Y2Ge (R-3m) was studied in r2SCAN meta-GGA, where its min. optical phonon freq. at Γ (imag. as negative) equals 130.9 cm^-1. Within HSE06 hybrid DFT, TaHfWMo (P4mm, tetragonal) is found to have a min. optical phonon freq. at Γ (imag. as negative) of 90.91 cm^-1. Within SevenNet-l3i5 (machine-learned potential), K2CdSnS4 (C2) is found to have a min. optical phonon freq. at Γ (imag. as negative) of 55.06 cm^-1. Within DFT-LDA, AsSeCl (P3m1, trigonal) is found to have a min. optical phonon freq. at Γ (imag. as negative) of 120.1 cm^-1. GaBP2 (P3m1) (+3% biaxial strain in the (0001) plane) was studied in GGA-PBEsol, where its min. optical phonon freq. at Γ (imag. as negative) equals 68.49 cm^-1. Within r2SCAN meta-GGA, CaY3Pt4Mg2 (C2) is found to have a min. optical phonon freq. at Γ (imag. as negative) of 63.72 cm^-1. Within r2SCAN meta-GGA, Y2CoGe (Amm2, orthorhombic) is found to have a min. optical phonon freq. at Γ (imag. as negative) of 104.5 cm^-1. Within r2SCAN meta-GGA, MgRh2NiC (P4/mmm, tetragonal) is found to have a min. optical phonon freq. at Γ (imag. as negative) of 90.61 cm^-1. RbTlIn2Cl4 (P2/m) was studied in r2SCAN meta-GGA, where its min. optical phonon freq. at Γ (imag. as negative) equals -57.72 cm^-1, its mean electronic dielectric constant ε_∞ equals 3.828 and its n_avg (long-wavelength limit, mean over directions) equals 1.956. Within PET-OMat-S (machine-learned potential), ordered Sr0.5Ca0.5Sc2O4 (F-43m, cubic) (under biaxial strain of +0.75% in the (110) plane) is found to have a min. optical phonon freq. at Γ (imag. as negative) of 135.8 cm^-1. Within HSE06 hybrid DFT, MgAlPSe (R3m, rhombohedral) is found to have a min. optical phonon freq. at Γ (imag. as negative) of 79.55 cm^-1. V4Mo (R-3m, rhombohedral) was studied in GGA-PBEsol, where its min. optical phonon freq. at Γ (imag. as negative) equals 213.3 cm^-1. CdPb4S5 (Immm, orthorhombic) was studied in PET-OMAD-S (machine-learned potential), where its min. optical phonon freq. at Γ (imag. as negative) equals -36.72 cm^-1. Within r2SCAN meta-GGA, TeN2 (Fd-3m, cubic) is found to have a min. optical phonon freq. at Γ (imag. as negative) of -252.1 cm^-1. Within r2SCAN meta-GGA, LaYMn2Ru2P4 (C222, orthorhombic) is found to have a min. optical phonon freq. at Γ (imag. as negative) of 101.2 cm^-1. Within EAM (force field), α-TiPt (under biaxial strain of -2% in the (001) plane) is found to have a min. optical phonon freq. at Γ (imag. as negative) of 57.74 cm^-1.